We ran r2SCAN on the (101) surface of Cu2PSe4 [I-42m] (9.7 Å film) and found that its mean distance to the nearest neighbour is 2.255 Å, its distance between the film's outermost nuclei is 8.573 Å and its shortest distance between two atoms is 2.177 Å.

When an InRh₈(110) slab [I4/mmm, no. 139] (11.5 Å thick) is calculated with r2SCAN, the mean distance to the nearest neighbour is 2.645 Å, the distance between the film's outermost nuclei is 9.614 Å and the shortest distance between two atoms is 2.609 Å.